The reaction [C6H5S]* + Hf(NMe2)4 → NMe2* + [C6H5S]Hf(NMe2)3* (Hf(NMe2)4 = tetrakis(dimethylamido)hafnium) at a full inhibitor layer of benzenethiol (bound by PhSH → C6H5S* + ½ H2; 1.9 per nm²) on bare Ru(0001) (1.57 nm² cell) was studied in rev-vdW-DF2//r2SCAN+rVV10 (remark: not checked against measurements), where its reaction energy from the separated reactants to the adsorbed products equals 0.13 eV.
Within ωB97M-V//r2SCAN+rVV10, the reaction [C6H6N]* + Ru(tmm)(CO)3 → [C6H6N]Ru(tmm)(CO)2* + CO (Ru(tmm)(CO)3 = tricarbonyl(trimethylenemethane)ruthenium) at a full inhibitor layer of aniline (bound by aniline → C6H6N* + H*; 1.7 per nm²), less one molecule per cell, on pristine amorphous HfO₂ (A = 1.19 nm² per cell) (remark: not checked against measurements; one patch of a glass that a learned potential made; the reference layer relaxed to a lower form) is found to have a reaction energy from the separated reactants to the adsorbed products of -0.50 eV and a ΔE_rxn (separated reactants → separated products) of -0.25 eV.
Within rev-vdW-DF2//r2SCAN+rVV10, the reaction O-H* + MoO2Cl2 → O-MoO2Cl* + HCl at a full inhibitor layer of trimethoxy(propyl)silane (bound by Si(nPr)(OMe)3 + H* → SiC5H13O2* + CH4O; 2.0 per nm²), less one molecule per cell, on amorphous WO3 with 4.1 OH per nm² (a model of tungsten's native oxide) (1.46 nm² cell) (remark: not checked against measurements; one patch of a glass that a learned potential made) is found to have a reaction energy from the separated reactants to the adsorbed products of -0.39 eV.
Within HSE06-D3(BJ)//r2SCAN+rVV10, the reaction C4H9S* + H2O → BuSH + OH* at a full inhibitor layer of butanethiol (bound by BuSH + OH* → C4H9S* + H2O; 4.1 per nm²) on amorphous MoO₃ with 4.1 OH/nm² (model of the native oxide on Mo) (A = 1.46 nm² per cell) (remark: r2SCAN+rVV10 missed its lab check on layers' densities and losses; one patch of a glass that a learned potential made) is found to have a ΔE_rxn (separated reactants → separated products) of 0.73 eV.
The reaction N-H* + Ru(C6H6)(chd) → N-Ru(C6H6)(chd·H)* (Ru(C6H6)(chd) = (benzene)(1,3-cyclohexadiene)ruthenium) on beta-Si₃N₄ (0001) with 6.0 OH and 6.0 NH groups per nm² (A = 1.50 nm² per cell) was studied in optB88-vdW//r2SCAN+rVV10 (remark: not checked against measurements; other bonds change too; the path runs on past a lower product; the slab has a lower form), where its reaction energy from the separated reactants to the adsorbed products equals 2.14 eV.
The reaction Ge-H* + RuO4 → Ge-(RuO4·H)* on dimerized Ge(100)-(2×1) surface saturated with one H atom per dimer atom (A = 1.28 nm² per cell) was studied in optB88-vdW//r2SCAN+rVV10 (remark: not checked against measurements), where its reaction energy with the products still adsorbed and the surface annealed, referenced to the separated reactants equals -2.47 eV.
The reaction Y(MeCp)3 → C18H20Y* + H* (by C-H scission, with the H going to the surface's N; Y(MeCp)3 = tris(methylcyclopentadienyl)yttrium) on TiN(100) (clean surface) (A = 1.16 nm² per cell) was studied in rev-vdW-DF2//r2SCAN+rVV10 (remark: not checked against measurements), where its reaction energy from the separated reactants to the adsorbed products equals -0.04 eV.
The reaction RuCpEt(CO)2 → Ru(C5H5)Et(CO)* + CO (RuCpEt(CO)2 = dicarbonyl(cyclopentadienyl)(ethyl)ruthenium) on native oxide of Co metal (wurtzite CoO(0001) model, 5.7 bridging OH groups per nm²) (A = 1.40 nm² per cell) was studied in optB88-vdW//r2SCAN+rVV10 (remark: not checked against measurements; other bonds change too; this method nearly closes the oxide's gap), where its ΔE_rxn (separated reactants → separated products) equals 0.78 eV and its E_des of the gaseous product equals 0.70 eV.
The reaction [C6H6N]* + HfCl4 → Cl* + [C6H6N]HfCl3* at a full inhibitor layer of aniline (bound by aniline → C6H6N* + ½ H2; 3.5 per nm²), less one molecule per cell, on W(110)-(2×1)-O (0.5 ML, threefold hollow sites) (A = 1.70 nm² per cell) was studied in optB88-vdW//r2SCAN+rVV10 (remark: not checked against measurements; other bonds change too), where its reaction energy from the separated reactants to the adsorbed products equals -1.61 eV and its ΔE_rxn (separated reactants → separated products) equals 0.83 eV.
The reaction Si-H* + MoOCl4 → Si-MoOCl3* + HCl on silicon (100)-(2×1) surface in which every dimer carries one NH₂ group and one hydrogen atom (NH₂ always on the same side of the row) (A = 1.18 nm² per cell) was studied in optB88-vdW//r2SCAN+rVV10 (remark: not checked against measurements), where its reaction energy from the separated reactants to the adsorbed products equals -0.73 eV, its ΔE_rxn (separated reactants → separated products) equals -0.60 eV and its E_des of the gaseous product equals 0.13 eV.
The reaction Ru(tmm)(CO)3 → Ru(tmm)(CO)2* + CO (Ru(tmm)(CO)3 = tricarbonyl(trimethylenemethane)ruthenium) on low-cristobalite SiO₂(101) carrying 4.9 surface-bound NH₂ species per nm² (A = 1.63 nm² per cell) was studied in optB88-vdW//r2SCAN+rVV10 (remark: not checked against measurements; the slab has a lower form; the surface is metastable, as it has a lower form), where its reaction energy from the separated reactants to the adsorbed products equals 0.14 eV, its ΔE_rxn (separated reactants → separated products) equals 0.31 eV and its E_des of the gaseous product equals 0.17 eV.
Within r2SCAN+rVV10, the reaction HfCl4 → HfCl4* (between the inhibitors) at a full inhibitor layer of 3-hexyne (bound by hexyne + H* → C6H11*; 2.8 per nm²) on Cu2O(100) with 5.6 bridging OH per nm² (a model of copper's native oxide) (1.43 nm² cell) (remark: not checked against measurements) is found to have a reaction energy from the separated reactants to the adsorbed products of -1.88 eV.